Crystal	System	Theory	Result
gaseous Cu3(C11H24N3)2(NMe2) (C11H24N3 has SMILES CN(C)C(=NC(C)(C)C)[N-]C(C)(C)C)	from the solid, SG P21/c, 4 formula units in the primitive cell	rev-vdW-DF2	electric dipole moment 1.99 D; mean Cu-N bond length 1.888 angstrom; average bridged Cu–Cu distance 2.667 angstrom
gaseous Hf(C7H14NO)4 (C7H14NO has SMILES CC(C)N=C([O-])C(C)C)	from the crystal with space group P-1, 4 formula units per primitive cell, hypothetical packing copied from the Zr analogue	rev-vdW-DF2	electric dipole moment 0.27 D; mean Hf-O bond length 2.204 angstrom; mean Hf-N bond length 2.271 angstrom